CuPtNi$_{2}$Al$_{2}$ [No. 38]; r²SCAN+rVV10; density of states within about 0.2 eV of the Fermi level 0.407 states/eV per atom
Ta$_{5}$Cr$_{2}$ [No. 166], +1.5% biaxial strain in the (0001) plane; optB86b-vdW; density of states within about 0.2 eV of the Fermi level 1.071 states/eV per atom
Ca$_{2}$Ir$_{4}$InGe$_{3}$ [No. 115]; r²SCAN+SOC; density of states within about 0.2 eV of the Fermi level 0.430 states/eV per atom
IrCo$_{3}$ [No. 44]; LDA; density of states within about 0.2 eV of the Fermi level 1.388 states/eV per atom; mean Fermi velocity 2.447 10⁵ m/s; spin polarisation near the Fermi level 11.78 %; largest spin moment on one atom 1.315 μB; magnetocrystalline anisotropy (positive for an easy axis) -1.398 meV/atom; magnetocrystalline anisotropy per volume (positive for an easy axis) -20.26 MJ/m³